First-principles data

Al3Rh4Mn (I4/mmm) by r2SCAN → stiffness matrix element C11 363 GPa, stiffness matrix element C12 120 GPa, stiffness matrix element C13 135 GPa, stiffness matrix element C33 343 GPa, stiffness matrix element C44 122 GPa, stiffness matrix element C66 104 GPa
VTeSe4 (C2/m) by r²SCAN+rVV10 → stiffness matrix element C11 32.4 GPa, stiffness matrix element C12 11.0 GPa, stiffness matrix element C13 17.8 GPa, stiffness matrix element C22 103 GPa, stiffness matrix element C23 28.0 GPa, stiffness matrix element C33 119 GPa
Sn2RhMg (Cmcm) by r2SCAN → stiffness matrix element C11 122 GPa, stiffness matrix element C12 72.6 GPa, stiffness matrix element C13 76.1 GPa, stiffness matrix element C22 160 GPa, stiffness matrix element C23 60.3 GPa, stiffness matrix element C33 151 GPa
Zn2CuCa (Cmcm) by r2SCAN → stiffness matrix element C44 17.9 GPa, stiffness matrix element C55 48.6 GPa, stiffness matrix element C66 31.4 GPa
TeSe2 (R-3m) by r²SCAN+rVV10 → stiffness matrix element C11 81.3 GPa, stiffness matrix element C12 24.1 GPa, stiffness matrix element C13 14.1 GPa, stiffness matrix element C33 32.7 GPa, stiffness matrix element C44 6.9 GPa, stiffness matrix element C14 -1.5 GPa
C2H3CuN4S (P21/c) by r²SCAN+rVV10 → stiffness matrix element C11 25.9 GPa, stiffness matrix element C12 19.2 GPa, stiffness matrix element C13 17.4 GPa, stiffness matrix element C22 75.3 GPa, stiffness matrix element C23 19.1 GPa, stiffness matrix element C33 89.9 GPa
Mn6Si5 (Ibam) by r2SCAN → stiffness matrix element C11 298 GPa, stiffness matrix element C12 130 GPa, stiffness matrix element C13 59.9 GPa, stiffness matrix element C22 299 GPa, stiffness matrix element C23 55.1 GPa, stiffness matrix element C33 327 GPa
MnMoAs (F-43m) by r2SCAN → stiffness matrix element C11 357 GPa, stiffness matrix element C12 151 GPa, stiffness matrix element C44 87.7 GPa